binary-encounter-Bethe (BEB) theory on G0W0 levels//ωB97X-D3(BJ) gives gaseous SiH3(NC4H8) (name: (pyrrolidino)silane) (remark: not checked against measurements) an electron energy at the ionization cross section maximum of 70 eV.
r2SCAN molecular dynamics gives the recoil ejection of S from the surface of S/Cu(111) at a coverage of 4.6 atoms/nm² (single trajectory, topmost S bonded to 3 Cu atoms of the slab and given 4.938 eV of kinetic energy along the outward normal, 0.66 nm² supercell, T = 0 K) a peak pull-back force F_max(S) of 3.59 eV/Å, a vertical rise Δz of S at maximum force of 0.69 Å, a trajectory angle to the surface normal upon detachment of the sulfur of 2 degrees, an in-plane Ek of the S recoil as it escapes the surface of 0.00 eV, a slab KE as S clears the surface of 0.12 eV and a maximum slab-atom displacement d_max as the S clears the surface of 0.15 Å.